Computed values

Ni9Sn [P-3m1], (0001) surface; DFT-r2SCAN; surface energy: 1.10 J/m2
Ti$_{3}$Mn$_{3}$C [Fd$\bar{3}$m], double counting: fixed, bands: pbesol, kelvin: 600; PBEsol+DMFT at 600 K with a fixed double counting, paramagnetic; paramagnet's gap by DMFT: 0.0 eV; mass enhancement by DMFT: 1.49; electronic heat capacity coefficient γ by DMFT, per formula unit: 26.8 mJ/(mol K²); paramagnet's largest lasting local moment along one axis by DMFT: 0.66 μB; largest instantaneous local moment along one axis by DMFT: 2.13 μB
CaPdInGe$_{2}$ [P4/nmm], non-spin-polarized; DFT-r2SCAN; volume: 21.4 Å³/atom
MnFe$_{2}$F$_{8}$ [Cmmm]; r2SCAN+U; volume: 13.5 Å³/atom